Computed values

Task: estimate the r2SCAN+rVV10 result for a K$_3$AuO(110) slab in Pm$\bar{3}$m, #221 (outermost layer half a plane of K, subsurface KAuO, from the bulk band edges) (remark: The ionisation energy lies outside the usual range, so it may be wrong).
Answer: ionization energy 1.77 eV

Task: estimate the HSE result for a BaAg$_2$TiS$_4$(001) slab in I222, #23 (outermost layer Ag, subsurface 2 S, from the bulk band edges).
Answer: ionization energy 5.20 eV

Q: What does HSE give for a SnP$_2$N$_4$(010) slab in Cmm2, #35 (outermost layer half a plane of SnN$_2$, subsurface 2 P, from the bulk band edges)?
A: The ionization energy is 6.22 eV.

Task: estimate the HSE result for an AgBSe$_2$(01$\bar{1}$) slab in P$\bar{1}$, #2 (outermost layer Se, subsurface B and Ag, from the bulk band edges).
Answer: ionization energy 5.95 eV

Task: estimate the r2SCAN+rVV10 result for the (011) surface of Pr6RuBr10 in P-1 (ending in Br over Br (out of PrBr), Br, Pr, Pr (out of PrBr) and PrBr, from the bulk band edges) (remark: 4f levels left out).
Answer: ionization energy 4.03 eV

Q: What does r2SCAN+U give for a Ba$_3$Fe$_2$Ge$_4$O$_{14}$(100) slab in C2, #5 (outermost layer half a plane of BaFe$_2$, subsurface 2 O, from the bulk band edges)?
A: The ionization energy is 4.50 eV.

Task: estimate the r2SCAN+rVV10 result for a SnTe$_2$S$_6$(20$\bar{1}$) slab in C2/m, #12 (outermost layer 2 S, subsurface S, from the bulk band edges).
Answer: ionization energy 6.07 eV

Task: estimate the HSE result for a K$_3$(CO$_3$)F(0001) slab in R$\bar{3}$c, #167 (outermost layer half a plane of F, subsurface K$_3$CO$_3$, from the bulk band edges).
Answer: ionization energy 5.64 eV

Task: estimate the r²SCAN result for the (21-34) surface of La3ScO6 in R-3 (ending in LaO over LaO and O, from the bulk band edges).
Answer: ionization energy 4.73 eV

Task: estimate the r2SCAN+U result for a (010)-oriented surface of Sr$_2$Mn(PO$_4$)(P$_2$O$_7$) in P2$_1$/c, #14 (outermost layer Sr (out of SrMnPO$_3$), subsurface O, O (out of PO$_3$), O, PO$_2$ (out of PO$_3$), MnPO (out of SrMnPO) and 2 O, from the bulk band edges).
Answer: ionization energy 6.55 eV

Task: estimate the HSE result for a MgPSeS$_2$(001) slab in C2/m, #12 (outermost layer Se, subsurface 2 S, from the bulk band edges).
Answer: ionization energy 6.92 eV

Task: estimate the r2SCAN+U result for a CoMn(PO$_4$)$_2$(10$\bar{1}$) slab in P2$_1$/m, #11 (outermost layer 2 O, subsurface O, from the bulk band edges).
Answer: ionization energy 7.98 eV

Q: What does HSE give for a Bi$_6$SeO$_{12}$(10$\bar{1}$1) slab in R$\bar{3}$, #148 (outermost layer O, subsurface Se, from the bulk band edges)?
A: The ionization energy is 6.63 eV.

Task: estimate the HSE result for a NaLi$_3$BaB$_6$O$_{12}$(10$\bar{1}$1) slab in R$\bar{3}$, #148 (outermost layer O, subsurface Li, B, O, O and 2 O, from the bulk band edges).
Answer: ionization energy 7.83 eV

Q: What does r²SCAN give for a Ba$_4$Nb$_2$O$_9$(01$\bar{1}$2) slab in P$\bar{3}$m1, #164 (outermost layer half a plane of O, subsurface Nb, from the bulk band edges)?
A: The ionization energy is 5.02 eV.

Task: estimate the HSE result for an AlPSe$_3$S(1$\bar{1}$1) slab in P1, #1 (outermost layer half a plane of Se, subsurface S, from the bulk band edges).
Answer: ionization energy 7.31 eV

Q: What does HSE give for an ordered Mg$_{0.5}$Zn$_{0.5}$Te$_{0.5}$Se$_{0.5}$(10$\bar{1}$4) slab in R3m, #160 (outermost layer Mg, subsurface TeSe, from the bulk band edges)?
A: The ionization energy is 5.79 eV.

Task: estimate the r2SCAN+rVV10 result for a CuC$_5$N$_2$H$_5$I(121) slab in P$\bar{1}$, #2 (outermost layer H, subsurface I, from the bulk band edges).
Answer: ionization energy 5.05 eV

Q: What does HSE give for the (001) surface of TlSn2Br5 in I4/mcm (ending in half a plane of Tl over 2 Br, from the bulk band edges)?
A: The ionization energy is 6.19 eV.

Q: What does r2SCAN+rVV10 give for a Cs$_2$MgCl$_4$(101) slab in Pnma, #62 (outermost layer 2 Cl, subsurface Cs and Cl, from the bulk band edges)?
A: The ionization energy is 7.11 eV.

Task: estimate the HSE result for a SrAl$_2$S$_4$(010) slab in Fddd, #70 (outermost layer half a plane of Sr, subsurface S, from the bulk band edges).
Answer: ionization energy 6.65 eV

Q: What does r²SCAN give for a LaNbO$_4$(001) slab in I4$_1$/a, #88 (outermost layer 2 O, subsurface LaNb, from the bulk band edges)?
A: The ionization energy is 7.34 eV.

Task: estimate the r²SCAN result for a Sr$_3$Cu$_2$Fe$_2$O$_5$S$_2$(101) slab in I4/mmm, #139 (outermost layer S, subsurface Cu, from the bulk band edges).
Answer: ionization energy 3.44 eV

Task: estimate the r2SCAN+U+rVV10 result for the (20-1) surface of MnC2O4·2H2O in C2/c (ending in MnC2O4 over 2 H, from the bulk band edges).
Answer: ionization energy 5.61 eV

Task: estimate the r2SCAN+U result for a BaMgNiF$_6$(10$\bar{1}$1) slab in P$\bar{3}$1c, #163 (outermost layer F, subsurface F and Ni, from the bulk band edges).
Answer: ionization energy 7.48 eV

Task: estimate the r2SCAN+U result for a Ca$_2$MnTa$_2$O$_8$(001) slab in C2/c, #15 (outermost layer half a plane of O, subsurface half a plane of O, half a plane of O and O, from the bulk band edges).
Answer: ionization energy 5.86 eV

Q: What does r2SCAN+rVV10 give for the (001) surface of LiBa2GaS4 in P21/m (ending in Ba over S, from the bulk band edges)?
A: The ionization energy is 4.25 eV.

Task: estimate the HSE result for a Pt$_2$SnSe$_6$(20$\bar{1}$) slab in C2/m, #12 (outermost layer Se, subsurface 2 Se, from the bulk band edges).
Answer: ionization energy 5.55 eV

Task: estimate the HSE result for the (13-3) surface of Ba9La2S12 in C2/m (ending in 2 S over Ba9La2S8, from the bulk band edges).
Answer: ionization energy 5.15 eV

Task: estimate the r2SCAN+U result for the (001) surface of Ca6MoO8 in I4/mmm (ending in O over Ca4O2, from the bulk band edges).
Answer: ionization energy 3.13 eV

Q: What does HSE give for the (100) surface of SrZnV2O7 in P21/c (ending in O over O and SrZnVO2, from the bulk band edges)?
A: The ionization energy is 8.45 eV.

Q: What does r²SCAN give for the (001) surface of CaCuO2 in P4/mmm (ending in half a plane of CuO2 over Ca, from the bulk band edges)?
A: The ionization energy is 5.67 eV.